Computed values

Task: estimate the rev-vdW-DF2 result for N_Se in the top Se plane paired with the nearest-site N_Se in the bottom plane of free-standing ML 2H-MoSe2 (remark: not checked against measurements).
Answer: E_bind (energy released on pairing) for neutral defects 0.11 eV

Q: What does rev-vdW-DF2 give for O on Te's site beside O on Te's site across the layer in free-standing monolayer 2H-MoTe2 (remark: not checked against measurements)?
A: The E_bind (energy released on pairing) for neutral defects is 0.32 eV.